Computed values

According to DFT-r2SCAN, Ta2Re (P-3m1) has a bulk elastic modulus of 259 GPa. According to DFT-HSE06, Hg2CdSe3 (Cc) has a calculated bandgap of 0.4 eV. According to DFT-r2SCAN, a (100)-oriented Cd3Mg2TeS4 surface (Cmc2_1) has a surface energy σ of 0.3 J/m^2. According to DFT-r2SCAN, ZnPtGe (Pnma) has a bulk elastic modulus of 132 GPa. According to a fit to the RPA's screening (on r2SCAN's bands), In2BaTe4 (Cccm) has a range-separation parameter μ of 1.12 Å⁻¹. According to DFT-r2SCAN, Th2Sb3Se (P4mm) has a formation enthalpy of -1.2 eV per atom. According to Meep, on r2SCAN with the gap of HSE06, IrSnCa2O6 (P2_1/c) has a wire grid polarizer contrast ratio at 248 nm of 7.9 dB and a transmission of the wire grid at 248 nm of 68 %. At the r2SCAN+U level, ZnMg14CuO16 (Pmmm) shows a formation enthalpy of -2.8 eV per atom. In the lab, BeCo (Pm-3m) shows a density of 6.307 g/cm³ (X-ray density). According to DFT-r2SCAN, BeCo (Pm-3m) has a calculated density of 6.63 g/cm3, a signed distance to the hull of all other phases (positive above) of 6 meV per atom, a cohesive energy of 4.42 eV per atom and an electronic DOS g(EF) of 0.85 per eV per atom. According to r2SCAN, quasi-harmonic to first order, K2NiF4-type ZrBa2O4 has an average linear CTE at 300 K (r2SCAN) of 10.3 ×10⁻⁶ K⁻¹, an average linear thermal expansion coefficient from 300 to 1000 K calculated with r2SCAN of 11.1 ×10⁻⁶ K⁻¹, an average Grüneisen parameter at 300 K (r2SCAN) of 1.68 and a r2SCAN thermal pressure coefficient at 300 K of 3.52 MPa/K. At the r2SCAN+DMFT at 600 K with a fixed double counting, paramagnetic, with an assumed rate for phonons level, FeMn3 (Pmmm) shows an electrical resistivity at 600 K from dynamical mean-field theory of 99 μΩ-cm and a Seebeck coefficient S at T = 600 K from dynamical mean-field theory of -0.1 uV/K. According to Boltzmann equation in r2SCAN, with Ge's mass set to 118.7, Al2MgGeN4 (I-42m) (temperature: 300, mass of: Ge, mass: 118.7) has an average lattice thermal conductivity at 300 K (BTE, r2SCAN) with the atomic mass of one element changed of 77.41 W m-1 K-1, a r2SCAN Boltzmann-transport lattice thermal conductivity κl along the best-conducting direction at 300 K after mass substitution on one element of 79.17 W m-1 K-1, a κ_lat along the lowest-conductivity axis (T = 300 K, BTE, r²SCAN, mass of one atomic species changed) of 73.90 W m-1 K-1, a r2SCAN-BTE phonon thermal conductivity anisotropy factor (highest/lowest direction) at 300 K after changing the atomic mass of one element of 1.07, a κ_lat (avg., isotopically pure, 300 K, r2SCAN-BTE, mass of one element modified) of 89.41 W m-1 K-1 and a mean phonon Γ/ω at 300 K (r2SCAN BTE, atomic mass of one species altered) of 0.26 %.